Calculated properties

| Formula | Space group | Case | Functional | Result |
|---|---|---|---|---|
| indium(I) tetrafluoroborate | Pnma | - | DFT-r2SCAN | density 3.62 g/cm³; decomposition energy (negative if stable) -104 meV per atom; cohesive energy per atom 4.74 eV/atom |
| Nb2C3 | I-43d | - | DFT-r2SCAN | density 7.18 g/cm³; decomposition energy (negative if stable) 632 meV per atom; cohesive energy per atom 7.02 eV/atom; DOS at the Fermi level 0.56 per eV per atom |
| PdPtCuZn | F-43m | - | DFT-r2SCAN | volume 13.6 Å³ per atom |
| AgN2Cl2 | Pnma | - | DFT-PBEsol | density 2.55 g/cm³ |
| AgVSiO5 | Imm2 | - | r2SCAN+U | formation enthalpy -2.17 eV/atom |
| Mg2PtCuIn2 | F222 | - | DFT-PBE | volume 19.4 Å³ per atom |
| lithium antimonate | C2/m | - | DFT-HSE06 | calculated electronic band gap 4.82 eV |
| LaGdI6 | R3 | - | r2SCAN+rVV10 | formation enthalpy -1.65 eV/atom |
| Cr2AlB2 | Pmmn | - | DFT-PBE | volume 9.5 Å³ per atom |
| Cs3GdSe3 | P63/m | - | r2SCAN+rVV10 | maximum local magnetic moment 6.98 Bohr magnetons; saturation magnetic polarisation J_s 0.23 T; lowest energy among non-FM spin configurations, referenced to FM 0.0 meV per magnetic atom |
| Na2TlGaS4 | I-4 | - | DFT-r2SCAN | net magnetic moment μ 0.00 μB per atom |
| sulvanite-type copper tantalum selenide | P-43m | - | DFT-r2SCAN | density 6.27 g/cm³; cohesive energy per atom 4.32 eV/atom |
| Ru2SiP | P21 | no spin | DFT-r2SCAN | density 7.96 g/cm³; cohesive energy per atom 5.67 eV/atom; DOS at the Fermi level 0.792 per eV per atom |
| RbMn2AlO6 | P2/m | - | r2SCAN+rVV10 | density 3.81 g/cm³; decomposition energy (negative if stable) 14 meV per atom; cohesive energy per atom 5.29 eV/atom |
| RbNb2WRe3Te6 | Pm | - | DFT-r2SCAN | density 7.46 g/cm³; cohesive energy per atom 4.87 eV/atom |
| Sr2MgP2 | Ibam | - | the study of doping limits (r2SCAN, against HSE06's band edges) | p-type Fermi-level pinning energy above the valence-band maximum 0.22 eV; n-type Fermi-level pinning position below the conduction band edge -0.01 eV |